DFT results

[r2SCAN] trigonal ordered Cd0.5Zn0.5O (space group P3m1), neutral zinc monovacancy (V_Zn) (site 1 of 2), supercell size: 32 atoms, reference: pure elements: formation energy = 6.18 eV
[PET-MAD-S 1.6 (machine-learned potential)] triclinic PtPd5GeSi2 (space group P1), neutral silicon monovacancy (V_Si) (next to 8 Pd and 1 Pt), supercell size: 27 atoms, reference: pure elements: formation energy = 2.39 eV
[PET-OMat-S (machine-learned potential)] rhombohedral CoNi (space group R-3m), neutral nickel-on-cobalt antisite defect (Ni_Co), in the cobalt-rich limit, using a cell of 32 atoms: formation energy = -0.04 eV
[SevenNet-l3i5 (machine-learned potential)] trigonal MgZn2O3 (space group P3m1), neutral zinc monovacancy (V_Zn) (site 4 of 4), supercell size: 36 atoms, reference: pure elements: formation energy = 5.18 eV
[PBE] trigonal GaCCl (space group P-3m1), neutral gallium self-interstitial (Ga_i), supercell size: 24 atoms, reference: pure elements (remark: doubtful: it includes the strain energy of another functional's geometry): formation energy = 1.03 eV
[PBE] Zr2GeSiS2 (space group P-4m2), neutral Ge vacancy, 24-atom cell, from the pure elements (remark: doubtful: it includes the strain energy of another functional's geometry): formation energy = 1.70 eV
[RPBE+D3] trigonal ordered In0.25Ga0.75Te0.5Se0.5 (space group P3m1), neutral indium-on-tellurium antisite defect (In_Te) (next to 3 Ga), supercell size: 32 atoms, reference: pure elements (remark: doubtful: it includes the strain energy of another functional's geometry): formation energy = 1.83 eV
[r2SCAN] In2GaAlAs4 (space group R3m), neutral In vacancy (site 2 of 2), 32-atom cell, from the pure elements (remark: doubtful): formation energy = 3.44 eV
[SevenNet-0 (machine-learned potential)] orthorhombic In3PAsSb (space group Imm2), neutral indium monovacancy (V_In) (next to 2 As and 2 P), supercell size: 30 atoms, reference: pure elements: formation energy = 2.15 eV
[r2SCAN+rVV10] tetragonal dicobalt phosphide (space group I4/mmm), neutral phosphorus monovacancy (V_P), +1.5% biaxial (001) strain, 24-atom supercell, Co-rich conditions (remark: doubtful): formation energy = 4.58 eV
[r2SCAN] hexagonal BaAu5 (space group P6/mmm), neutral gold monovacancy (V_Au) (6-fold site), in the gold-rich limit, using a cell of 36 atoms: formation energy = 0.62 eV
[r2SCAN+D3(BJ)] trigonal Sc3AlIn2N6 (space group P31m), neutral aluminum-on-indium antisite defect (Al_In), supercell size: 36 atoms, reference: pure elements (remark: doubtful: it includes the strain energy of another functional's geometry): formation energy = -2.31 eV